Computed values

- second transition state for cleavage of the Si–N bond in the SiCN cluster model Si(OH)3-NHCH3 by HF2⁻ in water, 3 further explicit waters, etchant at 1 mol/L, associative path; at this point: Si-N breaks: ωB97M-V/SMD//B3LYP-D4 Si-N Wiberg bond order (bond to the leaving group) 0.16, intrinsic atomic orbital charge on the central Si 1.95 e, intrinsic atomic orbital charge on the leaving N -0.66 e
- NH2 adsorbed on Al-terminated γ-TiAl(110), 1.37 nm² cell: r2SCAN+rVV10//rev-vdW-DF2 (remark: not checked against measurements; the surface itself rearranges; the slab's lower magnetic state isn't used) mean formation energy per adsorbate (5.8 per nm², against NH3(g) and H2(g)) -0.86 eV, mean formation energy per adsorbate (8.8 per nm², against NH3(g) and H2(g)) -0.78 eV
- 4H-SiC [P63mc], B on Si's site next to a vacancy of C, 4H polytype, charge 0, spin 1/2, on the hexagonal site of C and the quasi-cubic site of Si, about Cs symmetry, nucleus: C with 4 Si at 1.88 to 1.89 Å, 4.83 Å from the atom with the most spin, mean of 2 alike: DD-PBE0 on HSE06 geometries isotropic ¹³C hyperfine coupling a 25.2 MHz, axial ¹³C hyperfine coupling b (A∥ = a + 2b) 2.76 MHz, net spin on the atom (in its Voronoi cell) 0.032 electrons
- SiCl* on Ru(0001), 1.02 nm² cell: optB88-vdW//rev-vdW-DF2 (remark: at best metastable in rev-vdW-DF2; a forced packing, past saturation) mean formation energy per adsorbate (15.7 per nm², against SiH4(g), HCl(g) and H2(g)) 0.00 eV
- amorphous SiO2 slab bearing 4.1 OH per square nanometer of surface, band of the bend of OH bonded to Si (the lower in wavenumber of 2 such; one mode per cell) at the reacting site before the step O-H* + O-Hf(NEtMe)3* → (O)2Hf(NEtMe)2* + HNEtMe (earlier: Hf(NEtMe)4 binds at O-H and loses NEtMe as HNEtMe), 1.5 nm² cell: r2SCAN+rVV10 (remark: not checked against measurements; one small patch, and a learned potential made the glass) infrared intensity (per cell, field normal to the surface) 1.9 km/mol
- reaction Ni(iPr-amd)2* → Ni(CH3CH(CH2)NC(CH3)NCH(CH3)CH3)(iPr-amd)* + H* on Al/Ni-terminated NiAl(110) precovered with 7.3 CH3 per nm², 1.64 nm² cell, iPr-amd: N,N'-diisopropylacetamidinate: RPBE//rev-vdW-DF2 (remark: the clean surface was searched harder than the layer; it binds differently on the clean surface) energy of the transition state less that on the clean surface, both relative to the gas 1.17 eV
- CoSi [P213, no. 198], freestanding 0.66-nm-thick (100)-oriented thin film, 12 atomic layers, both faces Co/Si-terminated and cut 0.87 Å above the next Co/Si layer, 300 K, current along the less conductive in-plane <100> axis: r2SCAN meta-GGA (remark: not checked against measurements; magnetic here, unlike the bulk, perhaps spuriously; functionals differ widely on its moments) ballistic conductance per width (Fermi level shifted by -0.2 eV) 2.73 G₀/nm, ballistic conductance per width (Fermi level shifted by -0.1 eV) 3.31 G₀/nm, ballistic conductance per width (Fermi level shifted by +0.1 eV) 3.01 G₀/nm, ballistic conductance per width (Fermi level shifted by +0.2 eV) 2.65 G₀/nm
- a-InZnO (In:Zn = 1:5), O atom (neighbours Zn at 1.94 Å (which has 4 O), Zn at 2.00 Å (4 O), Zn at 2.01 Å (4 O), Zn at 2.04 Å (4 O); 2.44 Å from the defect) at interstitial H (charge 0; as H on metal; nearest metals Zn at 1.7 Å, Zn at 1.8 Å, Zn at 2.9 Å, Zn at 3.2 Å and Zn at 3.2 Å): r2SCAN meta-GGA (remark: a learned potential made the glass; this form is never the stable one in HSE06) net s spin on the atom (in its PAW sphere) 0.006 electrons, net p spin on the atom (in its PAW sphere) 0.139 electrons
- melt-quenched amorphous InGaZnO4 (quench rate 270 K/ps), O atom (bonded to 1 In and 2 Ga; 3.16 Å from the defect) at interstitial H (charge -1; as a hydroxyl; nearest metals Zn at 2.4 Å, Zn at 2.4 Å, In at 2.5 Å, Ga at 2.6 Å and In at 2.6 Å): LAK on r2SCAN geometries (remark: such values missed their lab check; a learned potential made the glass; metals trap two of the electrons, and in HSE06 such forms are almost never as stable as charge +1) quadrupole coupling C_Q of ¹⁷O 3.10 MHz
- a-InGaO (In:Ga = 1:5), O atom (bonded to 2 In and 2 Ga at 1.97 to 2.22 Å), defect-free, quenched sample 2: LAK on r2SCAN geometries (remark: such values missed their lab check; a learned potential made the glass) quadrupole coupling C_Q of ¹⁷O 1.62 MHz
- hydroxylated m-HfO2(-111) with terminal and bridging OH coverages of 2.3 and 2.3 nm⁻², surface Hf atom (bonded to 6 O, and to O of the adsorbate; 1.6 Å below the adsorbate-free surface's top heavy atom) beside intact adsorbed (3-aminopropyl)triethoxysilane, coverage 0.76 per nm²: r2SCAN ΔSCF on r2SCAN+rVV10 geometries (remark: its lab check passed, but had no case like this; partly dissociated, with a bond stretched by over 18%; its calibration, in a metal, may not carry over; a bond of the surface opens; less sure for a transition metal in a compound) core-level Hf 4f7/2 binding energy (from the vacuum level of the adsorbate-free surface, calibrated to one measured line) 21.18 eV
- prereaction adduct in the vapor-phase silylation CoCl2 + SiH4 → Co(SiH3)Cl + HCl, quartet: ωB97X-D3(BJ) H-Cl distance (bond that the reaction forms) 3.12 Å, H-Cl Mayer bond order (bond that the reaction forms) 0.00
- an O vacancy near the interface of SiO2 on 4H-SiC(1-100), 3.2 Å into the amorphous SiO2 from interface 2, at a site bonded to 2 Si: HSE06 hybrid DFT (remark: one site in one model; this method missed its lab check) isotropic Si-29 hyperfine coupling of the atom with the most spin (charge state +1) -672.1 MHz
- unsupported w-ZnO(10-10) film (P6_3mc, 6 cation layers), 2×1 cell, with 2 HF taken up on each face per 34 Å² cell: r2SCAN+rVV10 (remark: the same calculation in HSE06 missed its lab check; sensitive to the arrangement of H; the k-mesh can miss a band edge) ionisation energy (from the bulk band edge, mean of both faces) 8.07 eV
- GaN, N-N pair (N_{i}–N_{i}), charge +2, Cs symmetry, local vibrational mode: the 2nd highest of 8 found about its light atoms, shared by the defect's N and N: HSE06 at r2SCAN's lattice (remark: the defect has a further local mode, which wasn't calculated) harmonic wavenumber 1364 cm-1
- amorphous Al2O3 on SnO(001), Al atom (bonded to 4 O at 1.74 to 1.78 Å; 6.4 Å into the amorphous Al2O3 from the interface) in a stack: PBEsol ΔSCF on HSE06+D3(BJ) geometries (remark: atoms' shifts narrowly missed their lab check; one small model of the interface; the frozen core made Al's shifts 12% off in test molecules) core-level Al 2p binding-energy shift (relative to the mean line inside the amorphous Al2O3) -0.27 eV, initial-state part of the Al 2p shift (relative to the mean line inside the amorphous Al2O3) -0.29 eV, final-state (screening) part of the Al 2p shift (relative to the mean line inside the amorphous Al2O3) 0.02 eV
- NiAl3 [Pnma, no. 62], 0.2 at.% excess Al: PBEsol + transition-state theory with r2SCAN vibrations (remark: the same calculation in r2SCAN missed its lab check on diffusion in compounds; leaves out a mechanism that could be faster; a lower path may exist) Arrhenius activation energy at 300 °C of the net-transport (not tracer) diffusivity of Ni (along a) 2.61 eV, log10 of the net-transport (not tracer) diffusivity of Ni in cm²/s at 100 °C (along a) -37.2, log10 of the net-transport (not tracer) diffusivity of Ni in cm²/s at 300 °C (along a) -24.8, log10 of the net-transport (not tracer) diffusivity of Ni in cm²/s at 400 °C (along a) -21.4
- the gas-phase ion-pair formation e⁻ + MgClI → MgI⁺ + Cl⁻ + e⁻: r2SCAN-D4//ωB97X-D3(BJ) (remark: not checked against measurements) thermochemical threshold energy at 0 K 8.61 eV
- GaAs, Ga-site Cu (Cu_{Ga}), charge -2, atom: Ga with 4 As at 2.42 to 2.47 Å, 4.0 Å from the defect: PBEsol ΔSCF on r2SCAN geometries (remark: such values missed their lab check, which had only other elements; one k-point can split like atoms by about 0.3 eV) core-level Ga 2p binding-energy shift (relative to the perfect crystal) -0.54 eV
- NaCl-type AlN with Hf on 18.8% of cation sites, compensated by 6.25% cation-site vacancies, stress-free, one quasi-random Al36Hf9N48 cell: r2SCAN+rVV10 mean Bader charge of Al 2.53 e, mean Bader charge of Hf 2.40 e, mean Bader charge of N -2.35 e
- hydroxylated α-Al2O3(0001), with 15.3 bridging OH per nm², band of the bend of OH bonded to two Al and Hf (mixed with the rock of CH3 bonded to O; the highest in wavenumber of 3 such; one mode per cell) at the reacting site after the step O-H* + Hf(MeCp)2Me(OMe) → O-Hf(MeCp)2(OMe)* + CH4, 1.4 nm² cell: r2SCAN+rVV10 (remark: such values missed their lab check in r2SCAN+rVV10; the product may have lower forms) harmonic wavenumber 1154 cm-1
- NiSi [Pnma, no. 62], MnP-type structure, axes b < a < c, in biaxial tension in (010), equal strains in the plane, free along its normal: r2SCAN meta-GGA strain normal to the plane (at 0.8% biaxial strain) -1.1 %, strain normal to the plane (at 2% biaxial strain) -2.8 %, strain normal to the plane (at 2.5% biaxial strain) -3.6 %, strain normal to the plane (at 2.8% biaxial strain) -4.1 %, strain normal to the plane (at 3% biaxial strain) -4.6 %, strain normal to the plane (at 3.5% biaxial strain) -5.6 %
- Sr5Ti4O13 member of the Ruddlesden-Popper homologous series, (001) film clamped to the lattice of SrVO3, space group Ccce, the ideal Ruddlesden-Popper cell's axes a ≤ b: DFT-LDA (remark: not checked against measurements) lattice constant a 3.776 Å, lattice constant b 3.776 Å, lattice constant c 36.064 Å, volume per formula unit 257.13 Å³, mean bond angle at the anions that join octahedra 169.9 degrees
- elementary step Co(CH3N(CH2)CH2CH2N(CH3)CH3)Cl2* → CoCl2* + CH3N(CH2)CH2CH2N(CH3)CH3* over Al–Co-terminated CoAl(110): r2SCAN+rVV10//rev-vdW-DF2 (remark: this method puts whole depositions too far uphill; the energy of spin polarization is rev-vdW-DF2's; the slab's lower magnetic state isn't used) reaction energy (each species adsorbed separately) 0.01 eV
- CH2N* → CH2* + N* on Rh(111): rev-vdW-DF2 (remark: not checked against measurements) reaction energy (each species adsorbed separately) 0.00 eV
- hexagonal La2O3 [P-3m1, no. 164], O-H pair (O_{i}–H_{i}), charge 0, spin 1/2, about Cs symmetry, nucleus: O with 4 La at 2.35 to 2.50 Å, 2.7 Å from the atom with the most spin: HSE06 hybrid DFT (remark: this charge is never the stable one) isotropic ¹⁷O hyperfine coupling a -2.41 MHz, axial ¹⁷O hyperfine coupling b (A∥ = a + 2b) -2.86 MHz, quadrupole coupling eQVzz/h of ¹⁷O -1.00 MHz, field-gradient asymmetry η 0.09, net spin on the atom (in its Voronoi cell) 0.015 electrons, net p spin on the atom (in its PAW sphere) 0.013 electrons
- clean W(110), reaction W(CO)6 → W(CO)5* + CO*, 1.13 nm² cell: rev-vdW-DF2//r2SCAN+rVV10 (remark: not checked against measurements; other bonds change too) reaction energy (from the separated reactants to the adsorbed products, with the surface annealed) -5.34 eV
- H_i in a-In-Ga-Zn-O (In:Ga:Zn = 4:1:1), 174-atom sample no. 4, Fermi level at the conduction band minimum, against ½H2: HSE06 (relaxed in HSE06) (remark: a learned potential made the glass; not checked against measurements) formation energy at the most stable site (charge +1) -1.53 eV, formation energy at the most stable site (charge -1, counting only the hydride at -1) 0.69 eV
- gaseous MoSCl3, name: trichlorosulfidomolybdenum: ωB97X-D3(BJ) Hirshfeld charge on the Mo atom 0.59 e, Hirshfeld charge on the S atom -0.13 e, least positive Hirshfeld charge on one Cl atom -0.16 e, most positive Hirshfeld charge on one Cl atom -0.14 e, Hirshfeld spin population on the Mo atom 0.79, Hirshfeld spin population on the S atom -0.01
- cubic TiSrO3, Ti-site P (P_{Ti}): r2SCAN with HSE06 band edges + a hydrogenic model with r2SCAN's band mass (remark: the host's gap is unsure; this method missed its lab check) transition level above valence band (+1/0) 3.33 eV, transition level below conduction band (+1/0) 0.00 eV
- Aurivillius-phase SrBi2Ta2O9 [Cmc21], interstitial H, in the growth that favours it most, with chemical potentials relative to the elements of -0.71 eV for H: r2SCAN with HSE06 band edges (remark: a lower state may be missing; not checked against measurements) formation energy with Fermi level at valence band top (charge +1) -2.10 eV, formation energy with Fermi level at valence band top (charge -1) 5.36 eV, formation energy with Fermi level in mid gap -0.22 eV
- vacancy-compensated Sr-doped Pca2₁ Hf0.75Zr0.25O2, Sr on 3.12% of cation sites and vacancies on 1.56% of O sites, stress-free, one quasi-random Hf23Zr8SrO63 cell: r2SCAN meta-GGA (remark: not checked against measurements) Hill bulk modulus 207 GPa, Hill shear modulus 107 GPa